CdS grown anion-first on GaAs that is strained by +2.5%, with gallium–selenium pairs was studied in PBEsol, where its size of the barrier's strain equals 0.386 %.
Pt3Ag on Co/Rh(111) at a temperature of 200 °C was studied in RPBE, where its lowest exchange energy with the second layer equals 0.41 eV.
a CaBe2Ge2-type NdNi2As2(112) slab was studied in r2SCAN, where its adsorption energy of whole CH4 in r2SCAN equals -0.27 eV.
orthorhombic CuHgSBr (Pbam, No. 55) was studied in the study of doping limits (r2SCAN, against HSE06's band edges), where its n-type doping limit below the conduction-band bottom equals 0.64 eV and its p-type doping limit above the valence-band top equals 0.10 eV.
Within PBEsol, MoTe2: monolayer MoTe2 with 1 N, 1 O and 1 H added, and 1 Mo removed, structure 8be3e7 is found to have an energy from the start of 0.12 eV.
tetragonal BaMg3PbBiF (P4/nmm, No. 129) was studied in r2SCAN, where its net moment equals 0.00 μB per atom.
a tetragonal HfBeBi(001) slab (P4/nmm, No. 129) was studied in r2SCAN+rVV10, where its work function equals 4.16 eV.
Within r2SCAN, interstitial H in Ta2NbC3 (P63/mmc) is found to have a binding energy of one added H atom of -1.27 eV, a volume that one added H atom takes up of 1.9 Å³ and a change of the cell's net moment with one H atom added of 0.00 μB.
A hydrogen interstitial (H_{i}) in hexagonal Ta2AlB6 (P6/mmm, No. 191) was studied in r2SCAN, where its binding energy of one added H atom equals -2.23 eV, its volume that one added H atom takes up equals 5.7 Å³ and its change of the cell's net moment with one H atom added equals 0.00 μB.
Within r2SCAN, rhombohedral strontium metatantalate (R32, No. 155) is found to have a density of 7.36 g/cm³.
Within r2SCAN, orthorhombic ScPdAl2 (Cmcm, No. 63) is found to have a net moment of 0.00 μB per atom.
Within r2SCAN+U, scaled to measurement, tetragonal Cs3CaCl5 (I4/mcm, No. 140) is found to have an energy of Mn²⁺'s emission from r2SCAN+U of 2.33 eV.